* Ti7RuAl24 [P4/mmm]: DFT-r2SCAN calculated density 3.64 g/cm^3, energy relative to competing phases 29 meV per atom, cohesive energy (E_coh) 4.35 eV per atom, density of states at the Fermi level 0.38 per eV per atom
* Ca2ZnTeO6 [P21/c]: DFT-r2SCAN calculated density 5.22 g/cm^3, energy relative to competing phases 35 meV per atom, cohesive energy (E_coh) 4.73 eV per atom
* Ag32F [Pm-3m], no spin: DFT-r2SCAN calculated density 10.10 g/cm^3, cohesive energy (E_coh) 2.85 eV per atom, density of states at the Fermi level 0.278 per eV per atom
* palmierite-type Ba3(PO4)2: DFT-r2SCAN calculated density 5.22 g/cm^3, energy relative to competing phases -143 meV per atom, cohesive energy (E_coh) 5.87 eV per atom [observed: density = 5.25 g/cm³]
* alpha-Y2TiO5: DFT-r2SCAN calculated density 4.74 g/cm^3, energy relative to competing phases -20 meV per atom, cohesive energy (E_coh) 7.13 eV per atom
* La3Ni2Ga3 [C2/m]: DFT-r2SCAN calculated density 6.92 g/cm^3, energy relative to competing phases 45 meV per atom, cohesive energy (E_coh) 4.29 eV per atom, density of states at the Fermi level 0.69 per eV per atom
* LiNbO3-type PbNiO3: DFT-r2SCAN calculated density 8.92 g/cm^3, energy relative to competing phases 11 meV per atom, cohesive energy (E_coh) 4.28 eV per atom, density of states at the Fermi level 0.08 per eV per atom
* Pr2O2S [P-3m1]: DFT-r2SCAN calculated density 5.97 g/cm^3, energy relative to competing phases -128 meV per atom [observed: density = 6.16 g/cm³ (hexagonal)]